Calculated properties

Within r²SCAN+rVV10, an O atom (in a molecule with no bond to the surface; bonded to H and C; donating an H bond to O) of intact adsorbed acetylacetone (enol) on α-cristobalite SiO2(101) with 2.4 OSiMe3 and 2.4 OH per nm² (coverage 0.61 per nm²) (remark: one of several forms of this termination; at best metastable, as a reacted form is lower) is found to have a bond length O-H of 1.02 Å, a bond length O-C of 1.32 Å, a hydrogen-bond length from H to its acceptor (donated to O) of 1.52 Å and a height above the adsorbate-free surface's top heavy atom of 1.3 Å.
A surface O atom (bonded to H and 2 Al; donating an H bond to O; 2.5 Å below the adsorbate-free surface's top heavy atom) beside reacted PCl3 (split into Cl2P (on O) and HCl (with H from the slab, with no bond to the surface)) on a-Al₂O₃ with OH coverage of 7.2 nm⁻² (coverage = 0.90/nm2) was studied in r²SCAN+rVV10 (remark: one small patch, and a learned potential made the glass; the surface is metastable, as it has a lower form; other products may be lower), where its bond length O-H equals 1.00 Å, its shortest bond length O-Al equals 1.78 Å, its longest bond length O-Al equals 1.79 Å and its hydrogen-bond length from H to its acceptor (donated to O) equals 1.67 Å.
Within r²SCAN+rVV10, a surface O atom (bonded to H and 3 Hf; 2.5 Å below the adsorbate-free surface's top heavy atom) beside reacted MeSO3H (split into CH3O3S (on Hf) and H (on O)) on a-HfO₂ with OH coverage of 6.7 nm⁻² (coverage = 0.84/nm2) (remark: one small patch, and a learned potential made the glass; other products may be lower) is found to have a bond length O-H of 0.97 Å, a shortest bond length O-Hf of 2.30 Å and a longest bond length O-Hf of 2.46 Å.